First-principles data

When Cd2AsPTe6 (#8) is calculated with PBE+D3(BJ) (remark: doubtful: the cell and its end members may not have kept one structure), the energy of mixing from CdPTe3 and CdAsTe3 in the C2/m structure is 2.556 meV/atom.